{"formula": "CsSnS3", "case": "(110) slab, ~7 Å thick, outermost S replaced by Te", "xc": "DFT-r2SCAN", "theoretical bandgap [eV]": 1.9}
{"formula": "MgScNi", "case": "(001) slab, slab thickness of about 8 Å, indexed in the ordered cell, Mg atoms nearest the surface replaced with Cd", "xc": "MS-PBEl", "density of states within about 0.2 eV of the Fermi energy [states/eV per atom]": 0.835}
{"formula": "L21 Co2FeSi", "case": "Li on the Fe site (Li(Fe)), 1 in every 8 substituted", "xc": "r2SCAN-L", "remark": "doubtful", "DOS spin polarization near E_F [%]": -29.46}
{"formula": "Cs2Li2TiSe4", "sg": "C222, orthorhombic", "xc": "DFT-PBEsol", "formation enthalpy [eV per atom]": -1.3}
{"formula": "Au2Sn3", "sg": "R-3c", "case": "(11-20) surface, 10.9 Å film", "xc": "AM05", "density of states within about 0.2 eV of the Fermi energy [states/eV per atom]": 0.491}
{"formula": "WMo3S4Se4", "sg": "P-6m2", "xc": "GFN1-xTB (tight binding)", "remark": "doubtful: it relaxed to a cell whose proportions differ from the given one's by over 8%", "theoretical largest energy gap near the Fermi level [eV]": 0.908, "theoretical gap between the highest occupied and lowest unoccupied levels [eV]": 0.908}
{"formula": "GaB2N3", "sg": "Amm2, orthorhombic", "xc": "DFT (LDA)", "remark": "doubtful: it includes the strain energy of another functional's geometry", "E_mix (ref. BN and GaN, both P-6m2) [meV/atom]": 93.02}
{"formula": "Sb4STe5", "case": "two-dimensional crystal", "xc": "DFT-r2SCAN", "EA [eV]": 4.2}
{"formula": "ZrPd2Si2", "sg": "Cmc21, orthorhombic", "case": "neutral missing Si atom (v(Si)) (5-fold site), relative to the pure elements, supercell of 30 atoms", "xc": "DFT-r2SCAN", "formation enthalpy [eV]": 2.1}
{"formula": "Nb5Fe", "sg": "Cmmm, orthorhombic", "xc": "MACE-MPA-0 (machine-learned potential)", "cell volume per atom [Å³/atom]": 17}
{"formula": "Sc2Co3Pt", "sg": "P63/mmc, hexagonal", "xc": "DFT-PBEsol", "unit cell dimension a [angstrom]": 4.819, "c-axis length [angstrom]": 8.349}
{"formula": "Cr2Pd9Zn", "sg": "P4/mmm, tetragonal", "case": "Mo on the Cr site (Mo(Cr)), 1 in every 8 substituted", "xc": "DFT-r2SCAN", "remark": "not the ground state", "density of states within about 0.4 eV of the Fermi energy [states/eV per atom]": 1.002, "DOS spin polarization near E_F [%]": 34.18, "highest spin moment of any atom [μB]": 3.378}
{"formula": "ZrPd6Au2", "sg": "C2/m, monoclinic", "case": "(100)-oriented surface, 12.6 Å thick", "xc": "DFT-HSE06", "density of states within about 0.2 eV of the Fermi energy [states/eV per atom]": 0.282}
{"formula": "Ti5ZnGa2", "sg": "C2/m, monoclinic", "case": "Hg on the Zn site (Hg(Zn)), 1 in every 4 substituted", "xc": "DFT-PBEsol", "substitutional energy [eV]": 0.0}
{"formula": "LuPtSn", "sg": "P31m", "xc": "DFT-PBEsol", "density of states within about 0.4 eV of the Fermi energy [states/eV per atom]": 0.361}
{"formula": "chalcostibite copper antimony disulfide", "case": "vanadium on the Sb site, 1 in every 8 substituted", "xc": "DFT-HSE06", "remark": "doubtful", "theoretical largest energy gap near the Fermi level [eV]": 1.139, "experiment": "CuSbS2 (Pnma): optical gap = 1.5 eV (surface oxidised to antimony oxide, optical measurements)"}